DFT results

- corundum (aluminum oxide), nickel interstitial, charge +1, spin 1/2, about Ci symmetry, nucleus: Al with 6 O at 1.83 to 2.03 Å, 2.81 Å from the atom with the most spin, mean of 2 alike: PBEsol on HSE06 geometries quadrupole coupling eQVzz/h of ²⁷Al 1.90 MHz, net spin on the atom (in its Voronoi cell) -0.001 electrons
- wurtzite AlN (P63mc), Ge on Al's site next to O on N's site, charge +1, spin 1/2, about Cs symmetry, nucleus: Al with 4 N at 1.87 to 1.90 Å, 3.09 Å from the atom with the most spin, mean of 2 alike: r2SCAN on HSE06 geometries (remark: this charge is never the stable one; the sign means little, as η is near 1) quadrupole coupling eQVzz/h of ²⁷Al -2.96 MHz